Simulation summary

CrNi$_{6}$Zn intermetallic [P4/mmm, #123] / r²SCAN / ΔE$_{f}$ -0.06 eV per atom
Zr$_{6}$AlO (zirconium aluminum oxide) [R-3, #148] / r²SCAN / ΔE$_{f}$ -0.83 eV per atom